Computed values

the Boltzmann equation for a metal (r2SCAN, scaled by Ziman's formula, with PBEsol's spin-orbit correction) gives Hf2CN (space group R-3m) a phonon-limited resistivity at 77 K from the Ziman formula (r2SCAN, including any spin-orbit correction) of 1.11 uOhm cm.

r²SCAN gives CdI (space group P-3m1) an ε_∞ (r2SCAN) of 5.17.

isotropic Eliashberg theory in r2SCAN gives In11S16 (space group R-3m) a superconducting critical temperature T_c (isotropic Migdal–Eliashberg, r2SCAN) of 0.9 K.

r²SCAN predicts that the TiHfScN3 (010) surface (space group Imm2) has a work function Φ of 2.17 eV.